According to r2SCAN meta-GGA, LaCu₅Al₇ in Imm2, #44 has a La 5d orbital occupancy per atom of 2.9, a lanthanum 5d band centre (filled states only, Fermi level at zero) of -2.68 eV, a La 4f orbital occupancy per atom of 0.2, a lanthanum 4f band centre (filled states only, Fermi level at zero) of -2.08 eV, a Cu 3d orbital occupancy per atom of 9.7 and a copper 3d band centre (filled states only, Fermi level at zero) of -3.83 eV.
According to r2SCAN meta-GGA, CoInPaS₃ in Cmcm, #63 has a Co 3d orbital occupancy per atom of 7.7, a cobalt 3d band centre (filled states only, Fermi level at zero) of -2.39 eV, an In 5s orbital occupancy per atom of 1.9, an indium 5s band centre (filled states only, Fermi level at zero) of -3.77 eV, an In 5p orbital occupancy per atom of 0.9 and a Pa 6d orbital occupancy per atom of 2.9.